DFT results

formula  symmetry  case  method  remark  E_seg per Ru atom (bulk → relaxed cleavage surface, negative values weaken cohesion) [eV]  change in relaxed work of separation ΔW_sep/W_sep,0 relative to the pure crystal [%]
Mo (molybdenum)  Im-3m  decohesion at a (100) layer of ruthenium atoms substituting for molybdenum, 2.52 Ru per nm² or 1 per 4 primitive cells of the plane, neutral cell, cut between atomic planes 1.58 Å apart  DFT-r2SCAN  this method missed its lab check; r2SCAN probably overstates the clean faces' magnetism  -1.21  -7.2